Computed values

[HSE06] O vacancy near the interface of SiO2 on Si3N4 (model 2), 4.2 Å from interface 1 in a-SiO2, coordinated by 2 Si (remark: one site in one model; one charge is only metastable; this method missed its lab check; includes rebonding): Franck–Condon (vertical) transition level from charge +1 to 0, above Ev of a-Si3N4 = 3.70 eV, Franck-Condon shift in the final state of the +1 → 0 charge transition = 5.96 eV, ΔQ = (Σ mi ΔR_i²)^½ between charge states +1 and 0 = 11.5 amu^½ Å